{"formula": "LiIr3", "sg": "Imm2", "xc": "DFT (r2SCAN)", "B_0 [GPa]": 267}
{"formula": "HoMoO4Br", "sg": "C2/m", "xc": "r2SCAN+rVV10", "atomic volume [Å³/atom]": 17.2}
{"formula": "rhombohedral Mg2P2Se6", "sg": "R-3, No. 148", "xc": "r2SCAN+rVV10", "theoretical density [g cm⁻³]": 4.06, "energy relative to competing phases [meV per atom]": -94, "cohesive energy [eV atom⁻¹]": 3.42}
{"formula": "orthorhombic SbAsSe3", "sg": "Pnma, No. 62", "case": "interstitial As", "xc": "the study of a defect in HSE06 (with r2SCAN+rVV10's lattice and size correction)", "deepest defect energy level above the VBM or below the CBM, whichever is closer (DFT-HSE06) [eV]": 0.36}
{"formula": "monoclinic Sc6AsSe5(10-1) surface", "sg": "C2/m, No. 12", "xc": "DFT (r2SCAN)", "E_vac − E_F [eV]": 3.08}
{"formula": "tetragonal Y4ScSi2B8(103) surface", "sg": "P4/mbm, No. 127", "xc": "DFT (r2SCAN)", "E_vac − E_F [eV]": 3.49}
{"formula": "hexagonal Sc2BiTe", "sg": "P-6m2, No. 187", "xc": "r2SCAN+rVV10", "ΔE_f [eV atom⁻¹]": -1.13}
{"formula": "monoclinic Pr15LuI16O80", "sg": "C2, No. 5", "xc": "hybrid DFT (HSE06)", "remark": "4f levels left out", "calculated bandgap [eV]": 3.16}